Computed values

amorphous InGaZnO4 of low density (5.24 g/cm³), O atom (neighbours Ga at 1.79 Å (which has 4 O), Zn at 1.91 Å (4 O), Zn at 1.96 Å (4 O)), defect-free, quenched sample 1, 1 eV broadening, energy scale calibrated to ZnO's measured peak | r²SCAN with a full core hole (remark: not checked against measurements; a learned potential made the glass) | peak cross-section of the O K-edge absorption (1st of 3 peaks) 1.05 Mb | peak cross-section of the O K-edge absorption (2nd of 3 peaks) 1.11 Mb | peak cross-section of the O K-edge absorption (3rd of 3 peaks) 0.35 Mb